DFT (r2SCAN) predicts that tetragonal ScIr4In4 (I-4m2, tetragonal) has an E_form of -0.46 eV/atom.